First-principles data

When HgInAlTe4 [I-4, No. 82] is calculated with MACE-MPA-0 (machine-learned potential), the shear modulus (Hill average) is 14.23 GPa, the Young's modulus (Hill average) is 36.08 GPa, the elastic constant C11 is 36.44 GPa, the elastic constant C12 is 18.46 GPa, the elastic constant C13 is 20.90 GPa and the elastic constant C33 is 40.44 GPa.
We ran MACE-MPA-0 (machine-learned potential) on Ga5N2P2As [I-4m2, No. 119] and found that its shear modulus (Hill average) is 33.22 GPa, its Young's modulus (Hill average) is 87.12 GPa, its elastic constant C11 is 124.9 GPa, its elastic constant C12 is 42.70 GPa, its elastic constant C13 is 61.49 GPa and its elastic constant C33 is 111.0 GPa.